DFT results

PBEsol run on monoclinic Hf10VSnSb4 in C2, #5 finished: electronic density of states near the Fermi level (within about 0.4 eV) = 0.804 states/eV per atom